Crystal; Space group; System; Method; Remark; Highest-frequency Γ mode without LO–TO splitting [cm^-1]
PdCs2S2; Immm; -; PET-OMAD-S (machine-learned potential); without LO-TO splitting; 313
Al3Cu2Ca; P6/mmm; -; PET-OMAD-S (machine-learned potential); without LO-TO splitting; 420
GaAgPdBa; R3m; -; HSE06; without LO-TO splitting; 165
Ti2ZnGe3; Amm2; -; HSE06; without LO-TO splitting; 318
ScKPo2; P63/mmc; -; r2SCAN; without LO-TO splitting; 226
Al2In5As4P3; R3m; +6.75% shear strain between [1-100] and [0001]; HSE06; without LO-TO splitting; 438
Co4P4SeS3; R3; +1.2% biaxial strain in the (10-10) plane; PBEsol; without LO-TO splitting; 453
TiCu4Al; Cmmm; -; MACE-MPA-0 (machine-learned potential); without LO-TO splitting; 301
In4GaAs3Sb2; R3m; at 6 GPa; PBEsol; without LO-TO splitting; 242
B19 RhMo; -; -; r2SCAN; without LO-TO splitting; 218
ZnMg3Te4; P-43m; -; BLYP; without LO-TO splitting; 256
InRuSc2; P4/mmm; -; HSE06; without LO-TO splitting; 308
LiCsSe; P42/mmc; -; PBEsol; without LO-TO splitting; 183
PdSnF6; R-3; -0.75% biaxial strain in the (0001) plane; r2SCAN; without LO-TO splitting; 553
GaAlLi2Se4; I-4; -; HSE06; without LO-TO splitting; 362
ReSTe; F-43m; -; PET-OMat-S (machine-learned potential); without LO-TO splitting; 436
ZnNaRbS2; C2/c; on the lattice of CsNaZnS2; r2SCAN; without LO-TO splitting; 316
ZnCuSb; Cmcm; -; rVV10; without LO-TO splitting; 216
BaAu2SiTe3Se; Cm; on the lattice of BaAg2SiTe3Se; r2SCAN; without LO-TO splitting; 417
CdIn2PbO6; R-3; -; PET-MAD-S 1.6 (machine-learned potential); without LO-TO splitting; 614
K2RuO2F; P-3m1; -; PBEsol; without LO-TO splitting; 447
PtNi3N; Pm-3m; -; r2SCAN; "doubtful; without LO-TO splitting"; 399
RbK3Br4; Cmmm; on the lattice of K3RbCl4; PBEsol; without LO-TO splitting; 168
Al2SSe2; Cc; -; r2SCAN; without LO-TO splitting; 491
Bi12SnO20; I23; -3.6% uniaxial strain along [111]; PBEsol; without LO-TO splitting; 623
T′-PdLa2O4; -; on the lattice of La2CuO4; PET-OMat-S (machine-learned potential); without LO-TO splitting; 600
WNa2O2F4; C2/m; -; r2SCAN; without LO-TO splitting; 900
Al4PAs2Sb; P-42m; -1.2% uniaxial strain along [110]; PBEsol; without LO-TO splitting; 390
BaGaSiF; P4/nmm; on the lattice of BaAlSiF; r2SCAN; "doubtful: a control may not isolate what it is meant to, or may not be quite as described; without LO-TO splitting"; 307
Cd2Si; Fm-3m; -; LDA; without LO-TO splitting; 200
Ca2AlTaO6; Fm-3m; -; SevenNet-0+D3(BJ) (machine-learned potential); without LO-TO splitting; 942
Re4S4Te3Se; R3m; +0.5% biaxial strain in the (0001) plane; PBEsol; without LO-TO splitting; 453